Calculated properties

1. amorphous multicomponent oxide with In, Ga and Zn cations in a mole ratio of 1:3:2, O atom (bonded to 1 In and 2 Ga at 1.85 to 2.13 Å), defect-free, quenched sample 3: LAK on r2SCAN geometries (remark: such values missed their lab check; a learned potential made the glass) quadrupole coupling C_Q of ¹⁷O 4.61 MHz
2. gaseous SiEt, name: ethylsilicon: binary-encounter-Bethe (BEB) theory on Hartree-Fock orbitals with an ωB97M-V threshold (remark: not checked against measurements) total electron-impact ionization cross section at 50 eV 9.73 Å², total electron-impact ionization cross section at 70 eV 9.80 Å², total electron-impact ionization cross section at 100 eV 9.15 Å², total electron-impact ionization cross section at 200 eV 6.86 Å², total electron-impact ionization cross section at 500 eV 3.85 Å², total electron-impact ionization cross section at 1000 eV 2.30 Å²